First-principles data

| compound | system | method | remark | shortest bond from adsorbate N to surface Hf [Å] | shortest bond from adsorbate Sn to surface O [Å] | shortest hydrogen bond (O-H···N, from the surface's H to the acceptor) [Å] | largest change in Sn-N bond length on adsorption [Å] | largest change in C-N bond length on adsorption [Å] |
|---|---|---|---|---|---|---|---|---|
| Sn(NMe2)4 adsorbed on amorphous HfO2 with 6.7 OH per nm² | non-dissociative adsorption, θ = 0.84 nm⁻² | r2SCAN+rVV10 | one small patch, and a learned potential made the glass; at best metastable, as a reacted form is lower in r2SCAN+rVV10; a bond of the surface opens | 2.39 | 2.13 | 1.53 | 0.165 | 0.022 |